First-principles data

N₂BrCl in R3m
functional: r2SCAN+D4
quadrupole resonance frequency of ⁷⁹Br: 450.2 MHz